DFT results

Within r2SCAN, a (100)-oriented Pu2C3-type yttrium sesquicarbide surface (top layer 4 C, then Y2C and, on the other side, top layer Y2C, then Y2C) is found to have a mean specific surface energy of 1.34 J/m² and an average tensile surface stress (τ11 + τ22)/2 of 0.7 N/m.
Within r²SCAN+rVV10, the (0001) surface of V2MoSe2S4 in P3m1 (ending in S over V, S, S, V, S and Se and, on the other side, ending in Se over Mo, Se and S) is found to have a mean specific surface energy of 0.13 J/m², an energy per unit area to cleave the crystal of 16.3 meV Å⁻² and an average tensile surface stress (τ11 + τ22)/2 of 0.0 N/m.
Within r2SCAN, a (001)-oriented BeCdGe2P4 surface in I-4, No. 82 (top layer half a plane of CdGe, then 2 P) is found to have a mean specific surface energy of 1.02 J/m², an energy of the lowest unoccupied surface state below the CBM of 0.66 eV and an average tensile surface stress (τ11 + τ22)/2 of 1.9 N/m.
Within r2SCAN, a (01-12)-oriented Zn2SeS surface in P3m1, No. 156 (top layer half a plane of Zn, then Se and, on the other side, top layer half a plane of Zn, then S) is found to have a mean specific surface energy of 0.68 J/m², an occupied surface-state level above the bulk VBM of 0.77 eV and an average tensile surface stress (τ11 + τ22)/2 of 0.1 N/m.
Within r2SCAN, a (10-10)-oriented Mg2SeS surface in P3m1, No. 156 (top layer MgSe, then MgS and, on the other side, top layer MgS, then MgSe) is found to have a mean specific surface energy of 0.55 J/m², an occupied surface-state level above the bulk VBM of 0.45 eV and an average tensile surface stress (τ11 + τ22)/2 of -0.1 N/m.
The (100) surface of La3Ru4Sn13 in Pm-3n (ending in 2 Sn over 2 Sn and LaRu4 and, on the other side, ending in La2Sn5 over 2 Sn) was studied in r2SCAN, where its mean specific surface energy equals 0.99 J/m² and its average tensile surface stress (τ11 + τ22)/2 equals 1.0 N/m.
a (100)-oriented NiMn4O8 surface in C2/m, No. 12 (top layer 2 O, then Mn and, on the other side, top layer O, then NiMn2O2) was studied in r²SCAN+U, where its mean specific surface energy equals 0.83 J/m², its occupied surface-state level above the bulk VBM equals 0.57 eV and its average tensile surface stress (τ11 + τ22)/2 equals 0.7 N/m.
a (001)-oriented Ba3IrO7 surface in P4/mbm, No. 127 (top layer half a plane of O, then BaIrO2 and, on the other side, top layer half a plane of O, then Ba2O) was studied in r2SCAN, where its mean specific surface energy equals 0.81 J/m² and its average tensile surface stress (τ11 + τ22)/2 equals 0.4 N/m.
a (110)-oriented ZrFe4P2 surface in P4_2/mnm, No. 136 (top layer 2 Fe, then Fe2P and, on the other side, top layer Zr2P2, then 2 Fe) was studied in r2SCAN, where its mean specific surface energy equals 1.89 J/m² and its average tensile surface stress (τ11 + τ22)/2 equals 1.7 N/m.
a (001)-oriented YCo4B4 surface in P4_2/nmc, No. 137 (top layer Y, then 2 Co and, on the other side, top layer 2 Co, then 2 B) was studied in r2SCAN, where its mean specific surface energy equals 2.27 J/m² and its average tensile surface stress (τ11 + τ22)/2 equals 2.7 N/m.
The (101) surface of PrPd2Si2 in I4/mmm (ending in Pd over Si and, on the other side, ending in Pr over Pd) was studied in r2SCAN, where its mean specific surface energy equals 1.58 J/m² and its average tensile surface stress (τ11 + τ22)/2 equals 1.1 N/m.
a (110)-oriented Al4C2SeS surface in I-4, No. 82 (top layer Al, then CS and, on the other side, top layer Al, then CSe) was studied in r2SCAN, where its mean specific surface energy equals 1.52 J/m², its occupied surface-state level above the bulk VBM equals 0.58 eV and its average tensile surface stress (τ11 + τ22)/2 equals 0.0 N/m.